First-principles data

Crystal & System & Theory & Remark & Result \\
\hline
first transition state in the aqueous cleavage of the Si-C bond of Si(OH)3-CH2SiH3 (a cluster model of SiC or SiCO) by F⁻ & 6 further explicit waters, etchant at 1 mol/L, associative path; at this point: Si-F forms & B3LYP-D4/C-PCM & - & Si–C_LG distance (LG: leaving group) 1.861 Å; modulus of the imaginary frequency ω_i 155 1/cm; forming Si–F bond distance 2.227 Å; forming bond–leaving group bond angle 85 deg \\
the transition state of the gas-phase ligand exchange SiH(CH3)3 + Zn(C2H5)2 → SiH(CH2CH3)(CH3)2 + Zn(C2H5)(CH3) & singlet path & ωB97X-D3(BJ) & - & bond-breaking Si···C distance 2.15 Å; bond order (Mayer) of the Si–C bond undergoing cleavage 0.64; bond-breaking Zn···C distance 2.12 Å; bond order (Mayer) of the Zn–C bond undergoing cleavage 0.53; forming Si–C bond length 2.20 Å; Mayer bond index for the forming Si-C bond 0.56 \\
transition state of the gas-phase reaction Ru(C2H5)Cp(CO)2 + SiF(OSiH3)3 → RuCpF(CO)2 + Si(OSiH3)3(CH2CH3) & singlet path; second reactant: a molecular model of a fluoride; surface modeled: silica & ωB97X-D3(BJ) & - & forming Si–C bond length 1.89 Å; Mayer bond index for the forming Si-C bond 1.02 \\
the transition state of the gas-phase ligand exchange Si(CH3)4 + SiH2Cl2 → SiCl(CH3)3 + SiH2ClCH3 & singlet path & ωB97X-D3(BJ) & - & bond-breaking Si···C distance 2.24 Å; bond order (Mayer) of the Si–C bond undergoing cleavage 0.45; bond-breaking Si···Cl distance 2.41 Å; bond order (Mayer) of the Si–Cl bond undergoing cleavage 0.58; forming Si–Cl bond length 2.70 Å; Mayer bond index for the forming Si-Cl bond 0.36 \\
second transition state in the aqueous cleavage of the Si-C bond of SiF3-CH3 (a cluster model of a low-k organosilicate) by acid hydrolysis with H3O⁺ & 1 further explicit water, etchant at 1 mol/L, associative path; at this point: Si-O forms, Si-C breaks and H transfer & B3LYP-D4/C-PCM & - & Si–C_LG distance (LG: leaving group) 2.002 Å; modulus of the imaginary frequency ω_i 1044 1/cm; forming Si–O bond distance 2.896 Å; forming bond–leaving group bond angle 62 deg \\
third transition state in the aqueous cleavage of the Si-C bond of Si(CH2SiH3)2(OH)-CH2SiH3 (a cluster model of SiC or SiCO) by acid hydrolysis with H3O⁺ & 3 further explicit waters, etchant at 1 mol/L, dissociative path; at this point: H transfer & B3LYP-D4/C-PCM & - & Si–C_LG distance (LG: leaving group) 3.907 Å; modulus of the imaginary frequency ω_i 495 1/cm \\
second transition state in the aqueous cleavage of the Si-C bond of Si(NH2)3-CH2SiH3 (a cluster model of SiCN) by acid hydrolysis with H3O⁺ & 3 further explicit waters, etchant at 1 mol/L, associative path; at this point: Si-O forms and 2 H transfers & B3LYP-D4/C-PCM & - & Si–C_LG distance (LG: leaving group) 1.918 Å; modulus of the imaginary frequency ω_i 1007 1/cm; forming Si–O bond distance 2.095 Å; forming bond–leaving group bond angle 87 deg \\
second transition state in the aqueous cleavage of the Si-C bond of Si(OH)3-CH2SiH3 (a cluster model of SiC or SiCO) by water & 3 further explicit waters, in pure water, associative path; at this point: Si-C breaks and 2 H transfers & B3LYP-D4/C-PCM & - & Si–C_LG distance (LG: leaving group) 2.786 Å; modulus of the imaginary frequency ω_i 276 1/cm \\
reactant complex of the gas-phase reaction Al(CH3CH(CH3)O)(CH3)2 + Si(OCH3)(OSiH3)3 → Al(CH3CH(CH3)O)(CH3O)(CH3) + Si(CH3)(OSiH3)3 & singlet; second reactant: a molecular model of a methoxy group; surface modeled: silica & ωB97X-D3(BJ) & - & distance between the Si and C atoms that become bonded in the reaction 4.01 Å; bond order (Mayer) of the Si–C bond formed on going from reactants to products 0.00 \\
gaseous SiMe2(OiPr)⁺ & singlet, cation of: isopropoxodimethylsilicon & ωB97X-D3(BJ) & - & distance from central Si to ligand C 1.823 Å; R_Si–O 1.570 Å; θ(C–Si–C) 123 deg; minimum C-Si-O angle 116 deg; ∠(C–Si–O)_max 121 deg \\
gaseous Si(iBu)F3⁻ & doublet, anion of: trifluoro(isobutyl)silane & ωB97X-D3(BJ) & the ion is at best metastable & distance from central Si to ligand C 1.911 Å; shortest central atom–ligand distance d(Si–F) 1.656 Å; center-to-ligand d_max(Si–F) 1.708 Å; minimum C-Si-F angle 94 deg; ∠(C–Si–F)_max 106 deg; F-Si-F bond angle (min.) 93 deg \\
the second transition state in the aqueous cleavage of the Si-C bond of Si(OH)3-CH=CH2 (a cluster model of a low-k film, as made or after a plasma) by acid hydrolysis with H3O⁺ & 3 further explicit waters, etchant at 1 mol/L, direct path with no adduct; at this point: Si-O forms and Si-C breaks & B3LYP-D4/C-PCM & - & Si–C_LG distance (LG: leaving group) 2.554 Å; modulus of the imaginary frequency ω_i 41 1/cm; forming Si–O bond distance 3.020 Å; forming bond–leaving group bond angle 161 deg \\